Formula & Method & Remark & Result \\
\hline
V_O–2H complex in amorphous InGaZnO4 (quench rate 3 K/ps) & r²SCAN & a learned potential made the glass; not checked against measurements & standard deviation over sites of the reaction energy per H of filling the vacancy from H2 gas (charge 0 when empty and 0 when filled, Fermi level at the conduction band minimum) 0.22 eV; standard deviation over sites of the reaction energy per H of filling the vacancy from H2 gas (charge +2 when empty and 0 when filled, Fermi level at the conduction band minimum) 0.41 eV \\
doubly H-occupied O vacancy in amorphous gallium zinc oxide (Ga/Zn = 1/2) & HSE06 (relaxed in HSE06) & a learned potential made the glass; not checked against measurements & standard deviation over sites of the reaction energy per H of filling the vacancy from H2 gas (charge 0 when empty and 0 when filled, Fermi level at the conduction band minimum) 0.24 eV; standard deviation over sites of the reaction energy per H of filling the vacancy from H2 gas (charge +2 when empty and 0 when filled, Fermi level at the conduction band minimum) 0.31 eV \\
O vacancy occupied by a single H atom in amorphous In-Ga-Zn-O (In:Ga:Zn = 4:2:3) & HSE06 (relaxed in HSE06) & a learned potential made the glass; not checked against measurements & standard deviation over sites of the reaction energy per H of filling the vacancy from H2 gas (charge 0 when empty and +1 when filled, Fermi level at the conduction band minimum) 0.29 eV; standard deviation over sites of the reaction energy per H of filling the vacancy from H2 gas (charge +2 when empty and +1 when filled, Fermi level at the conduction band minimum) 0.31 eV \\
an O vacancy holding one H in amorphous In-Zn oxide (In:Zn = 5:1) & HSE06 & a learned potential made the glass; not checked against measurements & standard deviation over sites of the reaction energy per H of filling the vacancy from H2 gas (charge +2 when empty and +1 when filled, Fermi level at the conduction band minimum) 0.50 eV; standard deviation over sites of the reaction energy per H of filling the vacancy from H2 gas (charge 0 when empty and +1 when filled, Fermi level at the conduction band minimum) 0.60 eV \\